HSE06 predicts that the La$_2$Sc$_4$Ge$_3$O$_2$ (101) surface in I4/mmm (12.6-Å-thick slab) (remark: doubtful: it includes the strain energy of another functional's geometry) has an E$_{surf}$ of 1.18 J/m2. r2SCAN gives MgSc$_5$Zn$_4$ in P4/mmm a density of states N(E) averaged over approximately E$_F$ ± 0.4 eV of 0.785 states/eV per atom. MEAM (force field) gives CoNi$_7$ in Fm$\bar{3}$m a ΔH$_{mix}$ from the Fm$\bar{3}$m end members Ni and Co of -4.787 meV/atom, a Poisson's ratio from the Hill-averaged bulk and shear moduli of 0.292, a longitudinal sound velocity v$_l$ (polycrystalline) of 6.000 km s⁻¹, a polycrystalline transverse sound velocity of 3.252 km s⁻¹ and a Debye temperature derived from elastic moduli of 486.5 K. BEEF-vdW predicts that Ta3NbCo8Ga4 in Pm-3m (remark: doubtful: it includes the strain energy of another functional's geometry) has a formation energy of -0.31 eV per atom.